Computed values

Formula & Symmetry & Case & Functional & IP [eV] \\
\hline
monoclinic BiIn$_{3}$S$_{6}$ & P2$_{1}$/m, #11 & (010) facet, t$_{film}$ = 7.7 Å & DFT (PBEsol) & 6.10 \\
SbAsO3 & P21/c & sheet, 1 layer & r2SCAN+D3(BJ) & 6.25 \\
orthorhombic N$_{2}$NbOY & Pmc2$_{1}$, #26 & (010) facet, t$_{film}$ = 18.5 Å & DFT (PBEsol) & 5.28 \\
tetragonal ordered PbS$_{0.5}$Se$_{0.5}$ & P4/nmm, #129 & (110) facet, t$_{film}$ = 12.3 Å & r2SCAN+SOC & 4.60 \\
monoclinic ordered SnS$_{1.6}$Se$_{0.4}$ & C2/m, #12 & atomically thin sheet, layer count 1 & rVV10 & 6.35 \\
ordered Mg$_{2}$Si$_{0.25}$Sn$_{0.75}$ & - & thin film exposing the (111) face, thickness ≈ 12 Å & DFT (PBEsol) & 3.40 \\
trigonal ordered Hg$_{0.25}$Zn$_{0.75}$S$_{0.25}$Te$_{0.75}$ & P3m1, #156 & (11$\bar{2}$0) facet, t$_{film}$ = 10.6 Å & HSE12s & 5.56 \\
Na4GaI5 & C2/m & (100) surface, 13.1 Å film & SCAN & 5.32 \\
SbGaS2Te & Cc & (010) surface, 18.6 Å film & HSE06 hybrid DFT & 5.69 \\
tetragonal BaCuFS & P4/nmm, #129 & (100) facet, t$_{film}$ = 4.0 Å & r2SCAN+D4+SOC & 3.79 \\
Ag2CuInSe4 & I-42m & (100) surface, 3.6 Å film & DFT (PBEsol) & 5.71 \\
Al2BAs3 & Imm2 & (010) surface, 11.4 Å film & optPBE-vdW & 4.79 \\